First-principles data

Calculations on strontium monoselenide (SrSe) in R3m with r²SCAN+rVV10 yield a NN Sr–Se separation of 3.10 Å.